HfGeO₄ [I4₁/amd], temperature: 300
functional: Boltzmann equation in r²SCAN
mean lattice thermal conductivity at 300 K by the Boltzmann equation in r2SCAN: 12.94 W/(m K)
lattice thermal conductivity in its worst direction at 300 K by the Boltzmann equation in r2SCAN: 12.27 W/(m K)
ratio of the best direction's lattice thermal conductivity to the worst's at 300 K by the Boltzmann equation in r2SCAN: 1.16
mean width of the phonons, as a share of their frequency, at 300 K by the Boltzmann equation in r2SCAN: 1.38 %
share of the lattice thermal conductivity that is tunnelling between modes at 300 K by the Boltzmann equation in r2SCAN: 2.85 %

LuTiN₂ [R3̄m]
functional: r2SCAN
formation energy: -1.91 eV per atom

Na₄SrFe₃P₄O₁₆ [P2/m]
functional: a learned potential, harmonic, on a structure that the potential relaxed and DFT didn't
lowest optical phonon at Γ (negative if imaginary) by a learned potential: -19 cm⁻¹
highest phonon at Γ without the LO shift by a learned potential: 1177 cm⁻¹
lowest phonon among the waves that double the cell (negative if imaginary) by a learned potential: -44 cm⁻¹
most imaginary phonon (negative, or 0 if there is none) by a learned potential: -44 cm⁻¹
top of the phonon spectrum by a learned potential: 1190 cm⁻¹

Mg₃CdSb₄ [P2₁]
functional: r²SCAN+rVV10
shear modulus: 20 GPa
Young's modulus: 53 GPa

RhBi3 [Pnma]
functional: r²SCAN+D4
formation energy: -0.11 eV per atom

LiCa₂Al [Fm3̄m]
functional: phonons alone in r²SCAN, at 300 K
mean free path of electrons at 300 K in r2SCAN: 6.9 nm

Cs₃AsTe₃ [P2₁3]
functional: r2SCAN
formation energy: -0.93 eV per atom

PdAgAu₂ [P4/mmm]
functional: r2SCAN
volume: 16.8 Å³ per atom

Mg₂HfAlB₈ [P6/mmm], spin-orbit: if heavy
functional: the Boltzmann equation for a metal (on r²SCAN's electron-phonon coupling, with PBEsol's spin-orbit correction)
phonon-limited resistivity at 300 K: 7.97 μΩ cm
phonon-limited resistivity at 300 K along the best direction in r2SCAN, with any correction for spin-orbit coupling: 6.07 μΩ cm
ratio of the highest to the lowest resistivity by direction in r2SCAN, with any correction for spin-orbit coupling: 3.53
mean free path of electrons at 300 K in r2SCAN, with any correction for spin-orbit coupling: 26.0 nm
Drude lifetime of the electrons at 300 K in r2SCAN, with any correction for spin-orbit coupling: 25.1 fs
resistivity at 300 K of a square wire 8 nm wide in r2SCAN, with any correction for spin-orbit coupling: 17.2 μΩ cm

BN [Imm2]
functional: r2SCAN
magnetic moment: 0.00 μB per atom

CaNi₂O₄ [P2/c]
functional: r2SCAN
bulk modulus: 127 GPa

half-Heusler TiNiSn [F-43m], (100) surface, no spin
functional: r2SCAN
surface energy: 2.04 J/m²